Calculated properties

Calculations on holes in K2C2O4·H2O in C2/c with r²SCAN with spin–orbit coupling (remark: The holes are so heavy that they may hop rather than move in bands, which the calculation assumes) yield a thermopower S with 1e+18 carriers/cm³ at 300 K of 768 μV/K, a thermopower S with 1e+19 carriers/cm³ at 300 K of 570 μV/K, a thermopower S with 1e+20 carriers/cm³ at 300 K of 372 μV/K and a thermopower S with 1e+21 carriers/cm³ at 300 K of 179 μV/K.

With r²SCAN+U, we obtain for Bi2CoAlO6 in R3 a C15 of -5.3 GPa.